Simulation summary

[DFT (PBEsol)] interstitial C in a stack of amorphous Al2O3 between TiN(001) electrodes with 5.2 extra O per nm², 1.9 Å from the terminating plane of the electrode at interface 1, density per area 8.6×10¹³ cm⁻² (remark: one site in one model): number of Bader electrons that the electrode gains from the defect = 0.63, Bader charge of the C atom = 0.96 e
[hybrid DFT (HSE06)] F on O's site in a stack of amorphous HfO2 between Ru(0001) electrodes, 4.0 Å from the electrode's outer plane at interface 1, in the amorphous HfO2, at a site bonded to 3 Hf, 10.5×10¹³ per cm² (remark: one site in one model; the defect moves or rebonds away from this site; another charge is nearly as low; run without spin): number of Bader electrons that the electrode gains from the defect = 0.48, length of the F atom's shortest bond, to Hf = 2.050 Å, Bader charge of the F atom = -0.80 e
[DFT (r2SCAN)] interstitial O in a stack of monoclinic HfO2(010) sandwiched between Mo(110) electrodes, sheet concentration of 9.4×10¹³ cm⁻² in monoclinic-phase HfO2, located 3.5 Å from the electrode's outer atomic plane at interface 1 (remark: one site in one model; the defect moves or rebonds away from this site): number of Bader electrons that the electrode gains from the defect = -0.94, Bader charge of the O atom = -1.34 e, length of the O atom's shortest bond, to Hf = 2.030 Å
[DFT (PBEsol)] interstitial F in a stack of amorphous ZrO2 between TiN(001) electrodes with 5.2 extra O per nm², 2.4 Å from the terminating plane of the electrode at interface 1, density per area 8.6×10¹³ cm⁻² (remark: one site in one model; only metastable here): number of Bader electrons that the electrode gains from the defect = -0.39, Bader charge of the F atom = -0.71 e